DFT-r2SCAN gives Hf0.5Zr0.5O2 (Pca2₁) doped with Ce at 6.25% of the cation sublattice ((001) thin film under +3% epitaxial strain, equal biaxial, one Hf15Zr15Ce2O64 SQS supercell, single-domain, Cartesian 1 along the longest lattice vector of the polar cell, 3 along +P with fluorite as the zero of polarization) (remark: not checked against measurements) a stress-form piezoelectric constant (e33) of -2.94 C/m², a stress-form piezoelectric constant (e31) of -5.34 C/m², a stress-form piezoelectric constant (e32) of -2.86 C/m², a stress-form piezoelectric constant (e15) of -0.92 C/m² and a stress-form piezoelectric constant (e24) of 0.12 C/m².
rev-vdW-DF2 predicts that PH3 on (010)-oriented NiSi with a mixed Ni/Si terminating layer (crystal axes chosen so that b < a < c) has a shortest adsorbate-to-substrate P–Ni bond distance of 2.21 Å and a longest phosphorus-hydrogen bond length in the adsorbate of 1.43 Å.
DFT-HSE06 gives an N vacancy near the interface of Si3N4 on the polar faces of Al0.25Ga0.75N (1.2 Å into the amorphous Si3N4 from interface 1, the metal face, (0001), of Al0.25Ga0.75N against Si3N4, total charge +2, reaction: H in the N vacancy → the vacancy + H on a nearby anion) (remark: one path at one site in one model; the products have a lower arrangement; not checked against measurements) an energy of reaction (final minus initial state) of 0.12 eV.
r²SCAN-D4//ωB97X-D3(BJ) gives gaseous Si2HCl5 (name: pentachlorodisilane) an ionization energy (adiabatic) of 9.40 eV.
TASK on r²SCAN+rVV10 geometries gives 2H-stacked MoSe2 (P63/mmc) in which arsenic substitutes for 1% of the selenium atoms (impurity density 3.2×10²⁰ cm⁻³) (neutral dopants periodically arranged in the layered bulk, cell fixed to the undoped r2SCAN+rVV10 one, spin-orbit interaction omitted) (remark: not checked against measurements) a number of free holes per dopant atom of 1.
DFT-HSE06 predicts that the F-for-O substitution in amorphous In-Zn oxide with 1 In to every 1 Zn (site: O, original coordination: 2 Zn (1.87, 1.95 Å) + 1 In (2.03 Å), Fermi level: CBM, reference states: ½F2 and ½O2) (remark: a learned potential made the glass; not checked against measurements; one site in one model) has an E^f (q = +1) of -1.31 eV and an E^f (q = -1) of -0.41 eV.
DFT-r2SCAN predicts that an interstitial gold atom in alpha-Al2O3 (charge +1, atom: O with 3 Al at 1.77 to 1.87 Å, 1 Au at 2.03 Å and 1 O at 2.29 Å, 2.0 Å from the defect) has a net Bader charge on O in the ground state of -1.51 e and a Bader charge difference Δq of O (defective minus pristine crystal) of 0.16 e.
DFT-PBEsol predicts that Zr substituting for Al at the Σ9 (221)[1-10] symmetric tilt grain boundary in CsCl-type NiAl (one Zr atom per 0.25 nm² of boundary, pulled along its normal at 0 K with the lateral lattice held, 56-site bicrystal 4.0 Å across at its narrowest with boundaries 14 Å apart, strain counted from the clean bicrystal's length, tension positive) (remark: a lower structure of the boundary may exist) has a normal stress at 18% strain of 20.2 GPa, a normal stress at 21% strain of 21.1 GPa, a normal stress at 24% strain of 21.9 GPa and a normal stress at 24.75% strain of 22.0 GPa.
r²SCAN with semicore states predicts that an O atom (bonded to 2 In and 1 Ga at 1.86 to 2.14 Å) in non-crystalline InGaZnO4 (sample 8, generated by quenching, no defect introduced) (remark: such values missed their lab check; a learned potential made the glass) has an oxygen-17 quadrupolar coupling C_Q of 4.35 MHz.
B2GP-PLYP-D3(BJ)//ωB97X-D3(BJ) gives the gas-phase dissociative ionization e⁻ + HfCl(OH)2 → HfCl(OH) + OH⁺ + 2 e⁻ (remark: not checked against measurements; the spin-orbit correction may lower a closed shell slightly too much) a thermodynamic energy threshold E_thr at 0 K of 18.49 eV.
DFT-r2SCAN predicts that Hf0.5Zr0.5O2 (Pca2₁) doped with Te at 12.5% of the cation sublattice (stress-free, one SQS (Hf14Zr14Te4O64), homogeneous switching, polar layers become spacers and spacers become polar) (remark: not checked against measurements; another path to the same state is lower) has an energy barrier to polarisation reversal, ΔEb of 78.1 meV per formula unit.
r²SCAN molecular dynamics gives one impact of a neutral 35 eV Ar atom on HfO2(-111) (monoclinic, clean surface) (target at 0 K, bombarded at normal incidence, line of incidence 0.80 Å from O (1.2 Å below the surface) and 1.59 Å from Hf (1.2 Å below), depth zero at the highest host atom, negative on the vacuum side) (remark: one trajectory, not a mean) a nearest-neighbor distance of the projectile at t = 40.1 fs of 2.15 Å, a nearest-neighbor distance of the projectile at t = 79.4 fs of 2.13 Å, a nearest-neighbor distance of the projectile at t = 119.8 fs of 2.59 Å, a nearest-neighbor distance of the projectile at t = 175.9 fs of 3.18 Å and a nearest-neighbor distance of the projectile at t = 211.9 fs of 3.68 Å.
RPBE ΔSCF on r²SCAN+rVV10 geometries gives a surface W atom (bonded to 10 W, and to Cl of the adsorbate; level with the adsorbate-free surface's top heavy atom; one of 6 alike) beside intact adsorbed MoCl5 on bare W(110) (coverage 0.88 per nm²) (remark: its lab check passed, but had no case like this; may be in another magnetic state; at best metastable, as a reacted form is lower) an EB(W 4f7/2) (EF = 0, calibrated to one experimental line) of 31.23 eV and a W 4f7/2 chemical shift referenced to the substrate's own W 4f7/2 line of -0.16 eV.
DFT-PBEsol predicts that TiAs2-type HfSb2 (r2SCAN cell and atomic positions, with b > a > c) has a ballistic-limit conductance per cross-sectional area, current crossing the (111) plane of 0.100 ×10¹⁵ S/m².
r²SCAN-D4//ωB97X-D3(BJ) gives the gas-phase dissociative electron attachment e⁻ + Pt(MeCp)Me3 → PtMe3 + MeCp⁻ (remark: not checked against measurements) a thermodynamic energy threshold E_thr at 0 K of 1.48 eV.
RPBE//rev-vdW-DF2 gives CHCHCHCHCO_ads on rhodium (111) (remark: the same calculation in rev-vdW-DF2 missed its lab check) a formation energy referenced to gas-phase CH4, H2O and H2 of 6.72 eV.
optB88-vdW//PBE0-D3(BJ) predicts that the gas-phase reaction Al(CH3CH(CH2)CH3)3 → AlH(CH3CH(CH2)CH3)2 + CH3C(CH2)CH3 (remark: the same calculation in ωB97M-V missed its lab check) has a ΔHr(T = 298 K) of 95.2 kJ mol⁻¹.
harmonic transition-state theory on optB88-vdW//rev-vdW-DF2 predicts that the elementary step cyclo[CH(SiH2)CHCHCHCH]_ads → cyclo[CH(SiH)CHCHCHCH]_ads + H_ads at the Si-terminated NbSi2(10-12) surface (remark: the same calculation in rev-vdW-DF2 missed its lab check on barriers) has a log10 k_fwd (s⁻¹) at 200 °C of 5.1, a log10 k_fwd (s⁻¹) at 300 °C of 6.6, a log10 k_fwd (s⁻¹) at 400 °C of 7.6 and a log10 of the reverse rate constant in s⁻¹ at 300 °C, per site at unit coverages of 6.7.
rev-vdW-DF2 gives Si(CH3)(OC(CF3)(CHC(CF3)(O)))* on Cu(111) a q_ads (Bader) of -0.64 e, a ΔΦ (after minus before adsorption) at one adsorbate per 1.41 nm² of 0.08 eV and a harmonic ν_max of the adsorbate of 3079 cm⁻¹.
r²SCAN ΔSCF on r²SCAN+rVV10 geometries predicts that a Cl atom (bonded to Ge of the surface) of reacted SiH2Cl2 (split into ClH2Si (on Ge) and Cl (on Ge)) on clean (100) surface of germanium with p(2×2) ordering of buckled dimers (coverage 0.78 × 10¹⁴ cm⁻²) (remark: not checked against measurements; other products may be lower) has a ΔBE(Cl 2p3/2) vs. Cl bonded to Si in SiH2Cl2(g) of -3.33 eV, a Cl 2p3/2 initial-state shift vs. Si-bound Cl in SiH2Cl2(g) of -0.78 eV and a final-state contribution to the Cl 2p3/2 core-level shift relative to Cl bonded to Si in gas-phase SiH2Cl2 of -2.55 eV.
LAK on r²SCAN geometries gives bulk Ge (Fd-3m) containing In_Ge defects at a site fraction of 0.781% (3.4×10²⁰ cm⁻³) (periodically repeated neutral dopants, lattice constants fixed at the undoped r2SCAN values, no SOC, L-point conduction band edge) (remark: not checked against measurements) a valence band maximum relative to the Fermi level in the undoped crystal with the same hole density and a uniform neutralising background of 0.208 eV.
CCSD(T)//ωB97X-D3(BJ) predicts that the gas-phase dissociative electron attachment e⁻ + Ni(NMe2) → Ni⁻ + NMe2 (remark: not checked against measurements; spin-contaminated) has a thermodynamic energy threshold E_thr at 0 K of 1.26 eV.
ωB97M-V//ωB97X-D3(BJ) gives the gas-phase dissociation MoCpH⁻ → MoCp + H⁻ (remark: not checked against measurements) a dissociation energy at 0 K of 3.20 eV.
DFT-r2SCAN predicts that tungsten at the gallium position in GaN (spin magnetic moments of 1 and 2 μB in charge states +2 and +1, respectively) has a configuration coordinate displacement ΔQ for the +2/+1 transition of 1.22 amu^½ Å and a largest atomic displacement between the +2 and +1 charge states of 0.08 Å.